Calculated properties

Formula  Symmetry  System  Theory  Remark  Result
ring cleavage of cyclo[BBB]* to give BBB* on the (111) facet of Rh  -  -  r2SCAN+rVV10//rev-vdW-DF2  not checked against measurements; the slab's lower magnetic state isn't used  reaction energy with each species adsorbed separately -0.99 eV
β-Ga2O3  C2/m  C on O's site next to N on O's site, charge 0, spin 1/2, on the O site with 3 Ga at a mean 1.87 Å and the O site with 3 Ga at a mean 1.87 Å, about Cs symmetry, nucleus: Ga with 3 O at 1.83 to 1.86 Å and 1 C at 2.05 Å, 2.05 Å from the atom with the most spin, mean of 2 alike  PBEsol on HSE06 geometries  this charge is never the stable one; the isotropic part lacks core polarization  isotropic hyperfine parameter a(⁶⁹Ga) 397 MHz; axial hyperfine coupling constant b of ⁶⁹Ga (with A∥ = a + 2b) 32.3 MHz
a-InGaO (In:Ga = 1:1)  -  11 O atoms (those within 4 Å of the defect) at an O vacancy (charge 0; the missing O was bonded to 3 Ga; nearest metals Ga at 1.5 Å, Ga at 1.7 Å, Ga at 2.5 Å, In at 3.0 Å and Ga at 3.3 Å)  DFT (r2SCAN)  not checked against measurements; a learned potential made the glass  mean initial-state chemical shift in O 1s binding energy with respect to the same sites in the defect-free host 0.05 eV
TiN (titanium(III) nitride)  Fm-3m, #225  helium trapped by the titanium vacancy, He in 6-fold N coordination  r2SCAN+rVV10 on rescaled r2SCAN geometries  not checked against measurements  interstitial He–vacancy binding energy without zero-point correction (positive = attractive) 4.02 eV; trapping energy of interstitial helium at the vacancy (positive if trapping is favourable, including r2SCAN zero-point energy) 4.05 eV
beta-Si3N4  P63/m  interstitial Fe, charge 0, spin 1, about S6 symmetry  r2SCAN on HSE06 geometries  -  total spin population on the Fe atoms 2.19 electrons; total spin population on the N atoms -0.06 electrons; total spin population on the Si atoms -0.13 electrons
[Zr(HPO₄)(OH)₃(H₂O)₂]− in water  -  distorted octahedral, singlet, ligand bound by 1 phosphoryl O, protonated at phosphoryl O; ligand, in any protonation state: phosphate  ωB97M-V/SMD//B3LYP-D4 with no outer waters  -  highest occupied orbital eigenvalue ε_H -9.923 eV; LUMO level (possibly a diffuse orbital) 0.679 eV; solvation energy from a continuum solvent model -332.2 kJ/mol; μ about the COM 6.00 D
isolated slab with 5 metal-atom layers built from bulk ferroelectric Pca21 HfO₂ in the (011) orientation  -  uncapped clean surfaces, c-axis polar  r2SCAN+rVV10  not checked against measurements  E(parent bulk) − E(monoclinic P21/c bulk) 44.8 meV per cation; vacuum level step across the film (positive-polarization side minus negative-polarization side) -1.55 eV
TiAl (titanium monoaluminide)  P4/mmm, #123  free-standing (111) nanofilm (thickness 0.23 nm), 1 atomic layer thick, indices refer to the four-atom unit cell  RPBE on rescaled r2SCAN geometries  -  DOS at E_F 1.16 states/(eV atom)
Al–CH₃ bond cleavage in adsorbed Al(CH₃), giving Al* + CH₃*, on Al/Sc-terminated Al₃Sc(111)  -  -  r2SCAN+rVV10//rev-vdW-DF2  the same calculation in rev-vdW-DF2 missed its lab check; a stray imaginary mode, so a lower structure may lie near  activation energy (E_a) relative to the adsorbed reactant state 1.36 eV
low-density amorphous SiO₂  -  one H2 molecule  r2SCAN on r2SCAN+rVV10 geometries  not checked against measurements; the glass is a bond-switching model  energy of solution at the energetically preferred site (w.r.t. the free gas, negative means bound, median of 5 model cells) -0.04 eV
underdense amorphous InGaZnO₄ of density 4.75 g/cm³  -  Ga atom (bonded to 4 O at 1.83 to 1.89 Å), quenched structure 2, no defects  DFT (r2SCAN)  such values missed their lab check; a learned potential made the glass; the sign means little, as η is near 1  ⁷¹Ga C_Q 15.6 MHz; EFG asymmetry parameter η 0.90
the gas-phase reaction GeCl3(NCO) → GeCl3 + NCO  -  -  a collision-limit estimate on ωB97M(2)//PBE0-D3(BJ)  not checked against measurements  upper-bound log10 k(p→∞) at 200 °C, with k in s⁻¹ -24.8; upper-bound log10 k(p→∞) at 300 °C, with k in s⁻¹ -17.2; upper-bound log10 k(p→∞) at 400 °C, with k in s⁻¹ -11.9
otherwise H-covered 4H-SiC(000-1)  -  reaction SiCl2(g) → SiCl2* (addition to dangling bonds; one Si atom bonds to the bare site) at a bare C atom, H adsorbed on a neighbouring C atom, 0.98 nm² slab cell  r2SCAN+rVV10  this method missed its lab check on barriers; no saddle was found  activation energy from the start of the reaction path 0.00 eV
amorphous multicomponent oxide with In, Ga and Zn cations in a mole ratio of 2:1:2  -  Zn atom (bonded to 4 O; 3.69 Å from the defect) at interstitial H (charge -1; as H on metal; nearest metals In at 1.9 Å, In at 2.0 Å, Zn at 3.1 Å, Zn at 3.3 Å and Zn at 3.5 Å)  DFT (r2SCAN)  not checked against measurements; a learned potential made the glass; usually not the lowest form at this charge; includes a lasting rearrangement of the glass; without the cell's charged background, about 0.2 eV higher per unit of positive charge; with the core hole its sign may differ  Zn 1s binding energy shift in the initial-state approximation, relative to the Zn mean in the pristine film 0.61 eV; initial-state contribution to the Zn 1s binding energy shift, referenced to the same atom with no defect present 0.13 eV
Al₂Sc  Fd-3m, #227  interstitial Sc  DFT (PBEsol)  not checked against measurements; its lowest form is Sc on Al's site plus Al interstitial  effective defect formation energy in the stoichiometric compound at 300 °C 4.32 eV; association energy for Sc on Al's site and Al interstitial (positive = bound) 0.73 eV
Ru(CH3C(O)CHC(CH2)O)(acac) adsorbed on Ru(10-11)  -  acac: acetylacetonate  RPBE//rev-vdW-DF2  the same calculation in rev-vdW-DF2 missed its lab check  formation energy w.r.t. Ru(s) + CH₄(g) + H₂O(g) + H₂(g) 13.18 eV
isolated slab with 3 metal-atom layers built from bulk ferroelectric Pca21 ZrO₂ in the (011) orientation  -  bulk polarization along c, pristine surfaces, named by the polarization of the unrelaxed slab  r2SCAN+rVV10  not checked against measurements; the film left that phase as it relaxed, and what it became depends on the search  average metal–oxygen bond distance for O bonded to 2 cations at the positively poled surface 2.03 Å; mean QTAIM charge of O with 2 nearest-neighbour cations at the polarisation's positive face -1.31 e; average metal–oxygen bond distance for O bonded to 3 cations at the positively poled surface 2.15 Å; mean QTAIM charge of O with 3 nearest-neighbour cations at the polarisation's positive face -1.31 e
otherwise hydrogen-terminated Si(001) 2x1 surface  -  reaction Si3H8(g) → Si2H5* + SiH3* (dissociative adsorption; Si2H5 goes to the Ge atom and SiH3 to the Si atom) at the two atoms of one dimer (bare Si and bare Ge), 2.36 nm² simulation cell  RPBE//r2SCAN+rVV10  not checked against measurements  adsorption energy prior to reaction, negative for binding 0.20 eV; reaction energy relative to the separated reactants -1.43 eV
a-InGaO (In:Ga = 2:1)  -  In atom (neighbours O at 2.07, 2.08, 2.14, 2.28 and 2.29 Å; nearest metal In at 3.04 Å; 2.19 Å from the defect) at an O vacancy (charge +1; the missing O was bonded to 4 In; nearest metals In at 2.1 Å, In at 2.2 Å, In at 2.4 Å, In at 2.5 Å and Ga at 3.4 Å)  DFT (r2SCAN)  a learned potential made the glass; it may ionize in a larger cell; this form is never the stable one in HSE06  s-like net spin within the atom's PAW radius 0.022 electrons; p-orbital spin population in the atom's PAW sphere 0.015 electrons; l = 2 spin population in the atom's PAW augmentation sphere 0.005 electrons
CoCl₂ surface with (10-14) orientation  -  reaction Co* + 2 Cl* + HBr(g) → Co vacancy + CoClBr(g) + HCl(g) at a top Co atom (originally bonded to 5 Cl), in-plane supercell area: 1.49 nm2  ωB97M-V//r2SCAN+rVV10  r2SCAN+rVV10 missed its lab check on which materials etch  overall reaction energy, normalized per atom removed 2.98 eV
gaseous ScCl3(PH3)⁻  -  doublet, anion of: trichloro(phosphine)scandium  ωB97X-D3(BJ)  -  shortest central atom–ligand distance d(Sc–Cl) 2.410 Å; largest Sc–Cl separation between centre and ligand 2.439 Å; Sc–P distance 2.675 Å; θ_min(Cl–Sc–Cl) 113 °; largest Cl–Sc–Cl bond angle 127 °; Cl-Sc-P bond angle (min.) 81 °
nitrogen at the coincidence interface joining Ru(0001) to bcc Ta(110)  -  one solute per 0.76 nm² of interface, lattice-matched at 6:5 surface cells with a 19.5° twist, mismatch strain of 0.2% and -1.8% taken up by Ta  DFT (r2SCAN)  not checked against measurements; an idealized interface, with no sites tried inside the Ta; the conductor would break within itself first  E_seg^FS, interstitial solute from bulk Ru to the Ru fracture surface (negative = bound) -3.07 eV
CH₃N* → CH₂N* + H* on the Si-terminated tetragonal MoSi₂(112) surface  -  -  harmonic transition-state theory on rev-vdW-DF2  this method missed its lab check on barriers; the surface itself rearranges; the barrier may be too low, as DFT didn't follow the whole path  log10 k_f(200 °C) in s⁻¹ -0.9; log10 k_f(300 °C) in s⁻¹ 1.5; log10 k_f(400 °C) in s⁻¹ 3.2; base-10 logarithm of the per-site reverse rate constant in s⁻¹ at 300 °C and unit coverages 3.1
gas-phase dissociative ionization e⁻ + GeMe3(OCH2CF3) → GeMe2(OCH2CF3) + CH3⁺ + 2 e⁻  -  -  ωB97M-V//ωB97X-D3(BJ)  not checked against measurements  thermochemical threshold E_th(0 K) 13.17 eV
TiSi₂ (titanium disilicide)  Cmcm, #63  fluorine trapped by the titanium vacancy, F coordinated to 1 Si, host Si in off-lattice positions  DFT (r2SCAN)  not checked against measurements  interstitial F–vacancy binding energy without zero-point correction (positive = attractive) 1.75 eV; E_bind(F_i–vacancy) incl. ZPE (attraction positive) 1.76 eV
the gas-phase dissociative electron attachment e⁻ + ZnH(NiPr2) → Zn(NiPr2) + H⁻  -  -  PBE0-D3(BJ)//ωB97X-D3(BJ)  not checked against measurements  thermochemical threshold E_th(0 K) 2.79 eV
gaseous Ir(OMe)3  -  name: trimethoxoiridium  ωB97X-D3(BJ)  -  charge on the Ir atom from Hirshfeld population analysis (HPA) 0.32 e; net Hirshfeld charge per methoxo group -0.11 e
WOF₄ (tungsten(VI) oxytetrafluoride)  I4, #79  -  r2SCAN+rVV10//rev-vdW-DF2  has imaginary modes; on a k-mesh that can miss the band edges  computed electronic band gap 5.0 eV
zinc-blende AlAs  F-43m  La on Al's site  hybrid DFT (HSE06)  less sure for a partly filled d or f shell  (0/+) charge transition level above the VBM 0.39 eV; (0/+) charge transition level below the CBM 1.70 eV
clean Au(111)  -  etch step HBr(g) → Br (on 3 Au) + H (on 1 Au) (HBr breaking its H-Br bond), in-plane supercell area: 1.16 nm2  r2SCAN+rVV10  not checked against measurements  activation energy E_a, referenced to the adsorbed state 0.21 eV; relative energy of the transition state, with the separated reactants as zero -0.11 eV; barrier height for the reverse reaction 0.43 eV; highest overall barrier between any state and a later state on the energy profile 0.21 eV
AlH₂(acetylacetonate) adsorbed on Al/Rh-terminated RhAl(110)  -  acac: acetylacetonate  rev-vdW-DF2  this method missed its lab check  adsorption energy (negative values indicate binding) -3.20 eV; formation energy w.r.t. Al(s) + CH₄(g) + H₂O(g) + H₂(g) 1.03 eV
gas-phase reaction Al(N(CH3)2)2(MeCp) → Al(N(CH3)2)2 + MeCp  -  -  optB88-vdW//PBE0-D3(BJ)  not checked against measurements  Δ_rH(298 K) 279.4 kJ/mol